Q: What does DFT-r2SCAN give for MgZr2Sn in P4/mmm?
A: The volume is 21.7 Å³ per atom.

Task: estimate the MS2 result for Au6InSn in Fm-3m.
Answer: volume 18.0 Å³ per atom